LDA gives UWB4 [Cmmm] a largest on-site spin moment of 0.000 μB.

r²SCAN gives Ti3Nb2V2N7 [R3m] (ε_biax = +0.75% in the (0001) plane) a volume per atom of 9.7 Å³/atom.